| formula | space group | system | functional | remark | ballistic conductance per width [G₀/nm] | ballistic conductance per cross-sectional area [×10¹⁵ S/m²] | ratio to the bulk's ballistic conductance per area | ratio to the bulk's conductivity (at the same constant relaxation time) | share of the ballistic conductance in the majority spin channel [%] |
|---|---|---|---|---|---|---|---|---|---|
| cobalt | P63/mmc | unsupported 1.39-nm-thick nanosheet with (0001) faces, made, 7-atomic-layer film with current flowing along [11-20] at 300 K | r2SCAN on rescaled PBEsol geometries | not checked against measurements | 20.1 | 1.11 | 1.05 | 1.10 | 51 |